DFT results

r2SCAN+rVV10 predicts that a Pca2_1 HfO2 (001) slab in vacuum (6 cation layers) (polar axis [001], substitutions of 2 F for one O, 2 per side per 26 Å², surfaces named by the polarization before relaxation) (remark: not checked against measurements; the film left that phase as it relaxed, and what it became depends on the search) has a ⟨d_bond⟩ in cation layer 1 from the P+ face of 2.076 Å, a ⟨d_bond⟩ in cation layer 2 from the P+ face of 2.111 Å, a ⟨d_bond⟩ in cation layer 3 from the P+ face of 2.109 Å, a ⟨d_bond⟩ in cation layer 4 from the P+ face of 2.109 Å, a ⟨d_bond⟩ in cation layer 5 from the P+ face of 2.111 Å and a ⟨d_bond⟩ in cation layer 6 from the P+ face of 2.076 Å.
r2SCAN+rVV10 gives an unsupported 6-cation-layer ZrO2 (110) slab cleaved from the tetragonal P42/nmc phase (orientation given for a 3.6 × 3.6 × 5.2 Å bulk cell, top and bottom each with 1 × (O exchanged for 2 Cl) per 26 Å²) (remark: not checked against measurements; it may have no barrier to the lower form; only metastable) a mean nearest-neighbor cation–anion distance in cation layer 1 from the face with higher E_vac of 2.217 Å, a mean nearest-neighbor cation–anion distance in cation layer 2 from the face with higher E_vac of 2.150 Å, a mean nearest-neighbor cation–anion distance in cation layer 3 from the face with higher E_vac of 2.155 Å, a mean nearest-neighbor cation–anion distance in cation layer 4 from the face with higher E_vac of 2.155 Å, a mean nearest-neighbor cation–anion distance in cation layer 5 from the face with higher E_vac of 2.139 Å and a mean nearest-neighbor cation–anion distance in cation layer 6 from the face with higher E_vac of 2.221 Å.
r2SCAN+rVV10 gives a Pca2_1 Hf0.5Zr0.5O2 (101) slab in vacuum (4 cation layers) (polar axis: c, ordering: alternate Hf/Zr planes, supercell: 1×2, O²⁻ transferred from negative to positive face: 1 per 74 Å²) (remark: not checked against measurements; it may have no barrier to the lower form; only metastable) a ⟨d_bond⟩ in cation layer 1 from the P+ face of 2.083 Å, a ⟨d_bond⟩ in cation layer 2 from the P+ face of 2.135 Å, a ⟨d_bond⟩ in cation layer 3 from the P+ face of 2.128 Å and a ⟨d_bond⟩ in cation layer 4 from the P+ face of 2.060 Å.